Computed values

| Crystal | Case | Functional | Remark | Result |
|---|---|---|---|---|
| the gas-phase ligand exchange Ir(acac)(cod) + AlH3 → IrH(cod) + AlH2(acac) | acac: acetylacetonate, cod: 1,5-cyclooctadiene | transition-state theory with Eckart tunneling on ωB97M-V//ωB97X-D3(BJ) | not checked against measurements; in ωB97M-V at 300 °C it's limited by collisions, so only an upper bound; overstated, as the saddle lies below the reactants; the pair may be trapped as a complex | log₁₀ of the rate coefficient in cm³ molecule⁻¹ s⁻¹ at 100 °C in the high-pressure limit -9.4; log₁₀ of the rate coefficient in cm³ molecule⁻¹ s⁻¹ at 200 °C in the high-pressure limit -9.3; log₁₀ of the rate coefficient in cm³ molecule⁻¹ s⁻¹ at 300 °C in the high-pressure limit -9.3; log₁₀ of the rate coefficient in cm³ molecule⁻¹ s⁻¹ at 400 °C in the high-pressure limit -9.3 |
| α-quartz SiO2(0001) with 9.7 geminal silanols per nm² | etch step (*O)2SiF(OH) + HF(g) + NH3(g) → (*O)2SiF2 + H2O(g) + NH3(g) (HF replacing OH, with NH3 as the proton's relay), 1.44 nm² cell | r²SCAN+rVV10 | a lower adsorbed state, with the proton already passed, may exist; a proton is already shared or passed in the adsorbed state; the saddle covers only a later part of the step; the saddle may be that of another motion | ΔZPE‡ (relative to the adsorbed state) -0.02 eV |
| the aqueous oxidation of the Si-Si bond of SiH(SiH3)2-SiH3 (a cluster model of silicon) by H2O2 | 3 further explicit waters, etchant at 1 mol/L, multistep oxidation | DLPNO-CCSD(T)/CBS//B3LYP-D4 plus ωB97M-V/SMD solvation | this method missed its lab check | Gibbs free energy barrier at 25 °C (largest rise from the reactants or any preceding minimum) 137.5 kJ mol⁻¹; log10 of the Eyring rate constant per bond (s⁻¹) at 25 °C and 1 M etchant -11.3 |
| gas-phase reaction SiBr(CH3)3 → Si(CH3)3 + Br | - | r²SCAN+rVV10//PBE0-D3(BJ) | not checked against measurements | ΔH<sub>rxn</sub> at 298 K 413.6 kJ mol⁻¹ |
| elementary step NHN* + * → NH* + N* on Rh(111) | - | harmonic transition-state theory on r²SCAN+rVV10//rev-vdW-DF2 | the same calculation in rev-vdW-DF2 missed its lab check on barriers; the slab's lower magnetic state isn't used | log10 k<sub>f</sub>(200 °C) in s⁻¹ 2.9; log10 k<sub>f</sub>(300 °C) in s⁻¹ 4.6; log10 k<sub>f</sub>(400 °C) in s⁻¹ 5.9; 300 °C reverse rate constant per site at unit coverages, log10(k/s⁻¹) -9.7 |
| NO(ads) on Si-terminated MoSi<sub>2</sub>(112), tetragonal phase | - | RPBE//rev-vdW-DF2 | the same calculation in rev-vdW-DF2 missed its lab check on binding energies; the surface itself rearranges | adsorption free energy in the harmonic approximation at 200 °C and 10 Pa -0.46 eV; adsorption free energy in the harmonic approximation at 300 °C and 10 Pa -0.20 eV; adsorption free energy in the harmonic approximation at 400 °C and 10 Pa 0.06 eV |
| gas-phase ion-pair formation e⁻ + HfCl(NMe2)2 → HfCl(NMe2)⁺ + NMe2⁻ + e⁻ | - | ωB97M-V//ωB97X-D3(BJ) | not checked against measurements | thermodynamic threshold energy at 0 K 9.97 eV |
| aluminum-doped Hf<sub>0.5</sub>Zr<sub>0.5</sub>O<sub>2</sub> in the polar Pca2_1 phase, Al on 6.25% of cation sites with compensating V_O on 1.56% of O sites | (111)-oriented film at -2% biaxial strain, single Hf<sub>15</sub>Zr<sub>15</sub>Al<sub>2</sub>O<sub>63</sub> special quasirandom structure | r²SCAN+rVV10 | the polar phase is strongly distorted | effective coordination of Al atoms 4.3; mean bond length at Al sites 1.839 Å; effective coordination of Hf atoms 6.4; mean bond length at Hf sites 2.113 Å; effective coordination of Zr atoms 6.5; mean bond length at Zr sites 2.130 Å |
| gaseous Mo(PF3)2⁺ | sextet, cation of: bis(trifluorophosphine)molybdenum | ωB97M-V//ωB97X-D3(BJ) | a ground state's spin is unsure | relative electronic energy of the quartet state (sextet = 0) 0.12 eV |
| surface reaction Ta(NH<sub>3</sub>)F<sub>5</sub>* → TaF<sub>5</sub>* + NH<sub>3</sub>* on the N termination of ε-phase TaN(10-11) | - | optB88-vdW//rev-vdW-DF2 | this method puts whole depositions too far uphill | ΔE<sub>rxn</sub> (species adsorbed separately) -0.49 eV |
| gas-phase reaction [CoBr2]2 → 2 CoBr2 | - | a collision-limit estimate on ωB97M(2)//PBE0-D3(BJ) | not checked against measurements; a ground state's spin is unsure | maximum possible log10 k∞ at 200 °C, k∞ in s⁻¹ 3.6; maximum possible log10 k∞ at 300 °C, k∞ in s⁻¹ 6.1; maximum possible log10 k∞ at 400 °C, k∞ in s⁻¹ 7.8 |
| the aqueous cleavage of the Si-O bond of Si(OH)F2-OSiH3 (a cluster model of SiO2) by HF2⁻ | 3 further explicit waters, etchant at 1 mol/L, associative path | LC-ωPBE-D3(BJ)/SMD//B3LYP-D4 | this method missed its lab check; in ωB97M-V/SMD it lies below a neighboring minimum, so is no barrier from that side | Gibbs free energy change at 25 °C from the isolated reactants to the third transition state (transfer of hydrogen) 9.7 kJ mol⁻¹ |